formula, symmetry, theory, absolute difference between majority- and minority-spin VBM energies [eV], conduction band edge splitting ΔEc between spin channels [eV]
Ba2ThPuS6, P21/c, r2SCAN+rVV10, 0.38, 1.12
Rb3PaU3Te8, R-3m, r2SCAN+rVV10, 0.23, 0.03
CrPaCl6, C2/m, r2SCAN+U+rVV10, 2.92, 0.85
BiCr3(BO3)4, R32, r2SCAN+U, 0.82, 0.50
Cs3Sc2CrTe6, C2/m, r2SCAN+rVV10, 0.07, 0.29
AgCu2F8, I222, DFT (r2SCAN), 0.13, 0.84
LaMg2MnN4, Pmn21, DFT (r2SCAN), 0.99, 0.59
K3Ca2NpO6, C2/m, r2SCAN+U, 1.55, 0.54
CaY2VO6, P1, r2SCAN+U, 1.48, 0.71
CuNi2TeO6, P1, r2SCAN+U, 0.21, 0.65
K3Pu2TiS6, C2/m, DFT (r2SCAN), 1.80, 0.57
PbInNpCl6, P-31c, r2SCAN+U, 0.91, 0.39
RbCoSbF6, P3, r2SCAN+U, 0.39, 0.87
MgVP4O12, C2/c, r2SCAN+U, 3.63, 0.09
RbNaOsF6, P312, DFT (r2SCAN), 0.62, 2.19
RbLi2MnCl6, P1, r2SCAN+U+rVV10, 0.43, 2.61
Fr2LiPuBr6, Fm-3m, r2SCAN+U, 0.89, 1.72
KCuHF6, P1, DFT (r2SCAN), 0.04, 0.03
CrTi3Sb2(PO4)6, P1, r2SCAN+U, 0.06, 0.09
NaNiCo2F8, Cmmm, r2SCAN+U, 1.20, 3.88
SrV2(P2O7)2, P-1, r2SCAN+U, 1.96, 1.25
Ca2MnSbO6, P-1, r2SCAN+U, 1.23, 1.33
Sm2Co(SO4)2(TeO3)2, P-1, r2SCAN+U, 0.07, 0.38
EuNpO4, C2/c, r2SCAN+U, 1.13, 1.97
Na3Li3Cr2F12 garnet, -, r2SCAN+U, 2.26, 0.84
CaCr2S4, Imma, DFT (r2SCAN), 0.13, 0.13
Li3La2CeS6, C2/m, DFT (r2SCAN), 1.86, 0.06
MgCr2O(PO4)2, Pnma, r2SCAN+U, 1.60, 0.62
CoMn3O8, R-3m, r2SCAN+U+rVV10, 0.12, 0.32
NiF4, C2/m, r2SCAN+U+rVV10, 0.00, 0.03
Ba6La2Co4O15, Cc, r2SCAN+U, 0.16, 0.01
NaNpSn2I8, P2/m, r2SCAN+U, 0.20, 0.27